Simulation summary

crystal & functional & remark & result \\
\hline
amorphous C66H34 at 1.743 g/cm³ & r²SCAN+rVV10 & a learned potential made the glass & harmonic heat capacity (500 K) 1.59 J/(g K); harmonic heat capacity (600 K) 1.82 J/(g K) \\
amorphous Ta55Al25La13Si7 oxide & r²SCAN+rVV10 & a learned potential made the glass & harmonic heat capacity (100 K) 0.144 J/(g K); harmonic heat capacity (150 K) 0.214 J/(g K); harmonic heat capacity (200 K) 0.269 J/(g K); harmonic heat capacity (250 K) 0.312 J/(g K); harmonic heat capacity (300 K) 0.345 J/(g K); harmonic heat capacity (400 K) 0.390 J/(g K) \\
amorphous Zn74Mg15Zr11 oxide & r²SCAN+rVV10 & a learned potential made the glass & harmonic heat capacity (100 K) 0.237 J/(g K); harmonic heat capacity (150 K) 0.344 J/(g K); harmonic heat capacity (200 K) 0.425 J/(g K); harmonic heat capacity (250 K) 0.483 J/(g K); harmonic heat capacity (300 K) 0.524 J/(g K); harmonic heat capacity (400 K) 0.574 J/(g K) \\
amorphous Co–Ta–P alloy (65 at.% Co, 16 at.% Ta and 19 at.% P) & r2SCAN meta-GGA & a learned potential made the glass & harmonic heat capacity (100 K) 0.178 J/(g K); harmonic heat capacity (150 K) 0.241 J/(g K); harmonic heat capacity (200 K) 0.276 J/(g K); harmonic heat capacity (250 K) 0.296 J/(g K); harmonic heat capacity (300 K) 0.308 J/(g K); harmonic heat capacity (400 K) 0.322 J/(g K) \\
a-Zn-In-Ga-O (cation ratio Zn:In:Ga = 50:29:21) & r²SCAN+rVV10 & a learned potential made the glass & harmonic heat capacity (500 K) 0.507 J/(g K); harmonic heat capacity (600 K) 0.521 J/(g K) \\
amorphous Fe–Ga–B alloy (62 at.% Fe, 17 at.% Ga and 21 at.% B) & r2SCAN meta-GGA & a learned potential made the glass & harmonic heat capacity (100 K) 0.231 J/(g K); harmonic heat capacity (150 K) 0.324 J/(g K); harmonic heat capacity (200 K) 0.380 J/(g K); harmonic heat capacity (250 K) 0.416 J/(g K); harmonic heat capacity (300 K) 0.439 J/(g K); harmonic heat capacity (400 K) 0.467 J/(g K) \\
a-ZnGeGaO$_{x}$ (Zn:Ge:Ga = 67:25:8) & r²SCAN+rVV10 & a learned potential made the glass & harmonic heat capacity (500 K) 0.580 J/(g K); harmonic heat capacity (600 K) 0.598 J/(g K) \\
a-Zr-Hf-La-O-N (cation ratio Zr:Hf:La = 53:40:7, N/(N+O) = 0.5) & r²SCAN+rVV10 & a learned potential made the glass & harmonic heat capacity (100 K) 0.135 J/(g K); harmonic heat capacity (150 K) 0.201 J/(g K); harmonic heat capacity (200 K) 0.253 J/(g K); harmonic heat capacity (250 K) 0.292 J/(g K); harmonic heat capacity (300 K) 0.320 J/(g K); harmonic heat capacity (400 K) 0.356 J/(g K) \\